* MgSiPAs (I212121, orthorhombic): r2SCAN+D3(BJ)+SOC computed widest gap near the Fermi level 1.493 eV, computed gap between filled and empty levels 1.493 eV
* Zn4Cd3S7 (Cm, monoclinic): HSE06 computed widest gap near the Fermi level 2.618 eV, computed gap between filled and empty levels 2.618 eV
* Cs2TaOCl5 (I4mm): LC-ωPBE computed widest gap near the Fermi level 9.748 eV, computed gap between filled and empty levels 9.748 eV
* rhombohedral BiAlO3 (R3c), Ag substituting for Al, 1 in 8: BEEF-vdW computed widest gap near the Fermi level 2.104 eV, computed gap between filled and empty levels 0.632 eV